With DFT (PBEsol), we obtain for Ba3As2S8 [P-3m1] (biaxially strained by +1.5% in the (0001) plane) a theoretical direct band gap of 0.978 eV.
With r2SCAN meta-GGA, we obtain for pyrochlore Y2Zr2O7 (under uniaxial strain of +2.4% in the [001] direction) a theoretical direct band gap of 3.344 eV.
Calculations on orthorhombic LaInO3 [Pnma] with HSE06 hybrid DFT yield a theoretical direct band gap of 4.304 eV.
Calculations on GeAsSe [Pnna] (+2.25% biaxial strain parallel to (001), zero out-of-plane strain) with rev-vdW-DF2 yield a theoretical direct band gap of 1.081 eV.